DFT results

orthorhombic Cd5SeS4 (510) (space group Cmc21) | r²SCAN+rVV10 | E_surf 0.51 J m-2
Zr4NbGa3 (space group I4/mcm), (310) surface | DFT-r2SCAN | E_surf 1.97 J m-2
monoclinic Co7Pt3 (100) (space group C2/m) | r²SCAN+rVV10 | E_surf 2.62 J m-2
orthorhombic Hf3AlN (011) (space group Cmcm) | r²SCAN+rVV10 | E_surf 2.38 J m-2
tetragonal LuFe2Si2 (001) (space group I4/mmm) | DFT-r2SCAN | E_surf 2.08 J m-2
monoclinic FeNiAs4 (001) (space group P21/c) | DFT-r2SCAN | E_surf 0.82 J m-2
hexagonal ScHf3Zr2 (10-12) (space group P-62m) | DFT-r2SCAN | E_surf 2.02 J m-2
orthorhombic platinum digermanide (110) (space group Pnnm) | DFT-PBEsol | E_surf 1.00 J m-2